r2SCAN shifted to the HSE06 gap + SOC run on AgSbSr2 (Fm-3m, No. 225) finished: refractive index at long wavelengths = 6.00, electronic permittivity = 36.0, refractive index at 589 nm = 2.88, onset of direct absorption at 1 per μm = 0.35 eV, theoretical onset above band gap = 0.08 eV, onset of direct absorption at 10 per μm = 0.59 eV